Computed values

Q: What does B3LYP-D4/C-PCM with 12 explicit outer waters give for the aqueous [Co(S<sub>2</sub>O<sub>3</sub>)(H<sub>2</sub>O)<sub>5</sub>] complex (octahedral, quartet, ligand bound by 1 S; ligand, in any protonation state: thiosulfate)?
A: The average Co–S bond distance to the ligand is 2.461 angstrom, the average Co–O<sub>w</sub> bond distance is 2.151 angstrom, the number of H-bonds donated to outer-shell waters is 8 and the number of hydrogen bonds donated to the solute by outer-shell water molecules is 6.